When diffusion of the Pd_Ta-V_Ta complex in bcc Ta (path: the lowest for long-range travel) is calculated with DFT (PBEsol), the migration barrier is 1.41 eV. When an As vacancy near the interface of HfO2 on GaAs(110) (0.9 Å into the GaAs from interface 1, the upper (110) face of GaAs against HfO2, at a site bonded to 3 Ga + 1 Hf) is calculated with TASK (remark: one site in one model; includes a wider rearrangement of the stack; not converged with the cell's size; the same calculation in HSE06 missed its lab check), the transition level above valence band of GaAs (+1/-1) is 0.61 eV. We ran PBEsol on r2SCAN+rVV10 geometries on (0001)-oriented wurtzite Al0.67Sc0.33N between shorted (110)-oriented tungsten electrodes (8 cation planes thick, ordered alloy with zigzag chains of the rarer cation, bcc W strained to fit the film, abrupt single-domain model, with 2/3 N added for each outermost cation at its top interface, polarized toward the top interface) (remark: not checked against measurements; includes any change in the interface's reconstruction) and found that its energy change from the stoichiometric interface (relative to N2 at 0 K, uncorrected) is -2.06 eV per N added. We ran HSE06 hybrid DFT on a Pd_Sb center in orthorhombic Sb2S3 (on the 4c site with 5 S neighbours at a mean 2.70 Å) and found that its distance from the Pd atom to its nearest neighbour, S (charge -3) is 2.29 Å and its displacement of the Pd atom from the lattice site (charge -3) is 1.48 Å. We ran harmonic transition-state theory on r2SCAN+rVV10//rev-vdW-DF2 on RuCl2(CO)3* + BH2* → RuCl(CO)3* + BH2Cl* on Ru(0001) (remark: the same calculation in rev-vdW-DF2 missed its lab check on barriers; a ligand is bound by another atom than usual; only an estimate, as no saddle converged) and found that its log10 of the backward rate constant in s⁻¹ (300 °C, per site at unit coverages) is 5.3. When Be1 Te1 (space group F-43m) (in shear on (111) along [1-10], other stresses relaxed) is calculated with r2SCAN meta-GGA, the true shear stress (at 38.5% shear strain) is 7.88 GPa and the true shear stress (at 40.2% shear strain) is 7.61 GPa. When gaseous CoCp(CO)(thf)⁻ (doublet, in loosely held pieces, anion of: carbonyl(cyclopentadienyl)(tetrahydrofuran)cobalt) is calculated with ωB97X-D3(BJ), the shortest Co-C distance is 1.685 Å. We ran rev-vdW-DF2 on an atomic Cl adsorbate on the Si termination of NiSi2(111) after preadsorption of I to an areal density of 6.1 atoms/nm² (1.15 nm² cell) and found that its shortest bond from adsorbate Cl to surface Si is 2.07 Å. We ran DFT (PBEsol) on t-ZrO2 (P42/nmc) co-doped on the anion sublattice with 1.56% N and 1.56% Cl (stress-free, Zr32O62NCl cell) (remark: the same calculation in r2SCAN+rVV10 missed its lab check; the tetragonal cell is distorted, and is tetragonal only on average; functionals disagree widely) and found that its mean static permittivity (at fixed strain) is 34.6, its lowest principal static permittivity (at fixed strain) is 23.6, its middle principal static permittivity (at fixed strain) is 37.4 and its highest principal static permittivity (at fixed strain) is 42.6. When a C atom (bonded to H, 2 C and Hf) of intact adsorbed HfCp(NMe2)3 on hydroxylated wz-ZnO(0001) (5.6 μ-OH nm⁻²) (coverage 0.92 per nm²) is calculated with r2SCAN+rVV10 (remark: the slab has an unscreened polarization field; partly dissociated, with a bond stretched by over 18%; a bond of the surface opens), the bond length C-H is 1.09 Å, the shortest bond length C-C is 1.43 Å, the longest bond length C-C is 1.44 Å, the bond length C-Hf is 2.46 Å and the height above the adsorbate-free surface's top heavy atom is 1.5 Å. We ran HSE06 hybrid DFT on Ca-substituted polar orthorhombic Hf0.75Zr0.25O2 with Ca on 3.12% of cation sites and 1.56% of the O sites vacant to compensate it (stress-free, one quasi-random Hf23Zr8CaO63 cell) and found that its mean static permittivity (at fixed strain) is 21.7, its static permittivity along the long axis a (at fixed strain) is 19.1, its static permittivity along b (at fixed strain) is 22.9 and its static permittivity along the polar axis c (at fixed strain) is 23.1. When heavily Cd-doped γ-InSe (R3m), [Cd] = 5.3×10²⁰ cm⁻³ (3.12% of In sites) (bulk layered crystal, periodic array of neutral dopants, site beside 3 Se and 1 In (in its layer's lower half, along z), at the undoped r2SCAN+rVV10 lattice, site symmetry 3m) is calculated with r2SCAN+rVV10 (remark: not checked against measurements; another form is close in energy, and other methods may prefer it), the lattice strain along c if the cell were freed is -1.136 %, the lattice strain perpendicular to c if the cell were freed is 0.296 %, the linear lattice strain per dopant density is -3.42 Å³ and the calculated change in the band gap from the dopants' lattice strain alone is -0.107 eV.